{"formula": "am-InGaZnO4", "case": "O atom (neighbours Zn at 1.90 Å (which has 3 O), Zn at 2.00 Å (4 O), In at 2.17 Å (5 O); 2.03 Å from the defect) at an O vacancy (charge +2; the missing O was bonded to 1 In and 3 Zn; nearest metals Zn at 2.2 Å, In at 2.2 Å, Zn at 2.4 Å, Zn at 2.5 Å and Zn at 3.3 Å), smeared by 1 eV, energy axis anchored to the peak position measured for ZnO", "xc": "r2SCAN with half a core hole", "remark": "such values missed their lab check; a learned potential made the glass", "onset of the O K-edge absorption (where the cross-section reaches 0.25 Mb) [eV]": 531.45, "centroid of the O K-edge absorption (over 528 to 548 eV) [eV]": 538.09, "peak energy of the O K-edge absorption (1st of 2 peaks) [eV]": 533.7, "peak energy of the O K-edge absorption (2nd of 2 peaks) [eV]": 537.4}